Simulation summary

Crystal & Symmetry & System & Method & Remark & Magnetic moment [μB/atom] \\
\hline
lanthanum iron aluminum oxide La$_2$FeAlO$_6$ & P4/mmm & P = 5 GPa & LDA & doubtful & 0.25 \\